Computed values

am-InGaZnO<sub>4</sub>, In atom (bonded to 5 O; to 6 O without the defect; 3.43 Å from the defect) at interstitial H (charge -1; as H on metal; nearest metals In at 1.7 Å, Ga at 1.9 Å, Ga at 2.9 Å, In at 3.4 Å and In at 3.5 Å)
functional: r²SCAN
remark: such values missed their lab check, which had only other elements; a learned potential made the glass; usually not the lowest form at this charge
quadrupole coupling C_Q of ¹¹⁵In: 235 MHz
field-gradient asymmetry η: 0.88